[HSE06 hybrid DFT] a Si vacancy near the interface of SiO2 on Si0.75Ge0.25(001) strained to Si, 3.3 Å into the Si0.75Ge0.25 from interface 2, at a site bonded to 1 Ge + 3 Si (remark: one site in one model; shallow levels aren't counted; the defect moves or rebonds away from this site): lowest-energy charge state over the entire Si0.75Ge0.25 bandgap = -1 e
[HISS] Si_DB–Cl complex (Si back-bonded to Ge, O and Si) close to the interface of the HfO2/SiO2 bilayer with Si0.75Ge0.25(001) fully strained to Si, 0.6 Å into the Si0.75Ge0.25 from interface 1, the upper (001) face of Si0.75Ge0.25 against SiO2 (remark: one site in one model; shallow levels aren't counted; a lower structure may be missing): lowest-energy charge state over the entire Si0.75Ge0.25 bandgap = 0.00 e